Calculated properties

At the PBEsol+D3 level, KH2N in P42/ncm shows a theoretical smallest direct gap of 2.469 eV.
At the r2SCAN+D4 level, a neutral selenium monovacancy (VSe) (site 6 of 6) in triclinic ordered Cd0.5Hg0.5Se in P1, #1 (supercell size: 24 atoms, reference: pure elements) (remark: doubtful: it includes the strain energy of another functional's geometry) shows a formation energy of 2.01 eV.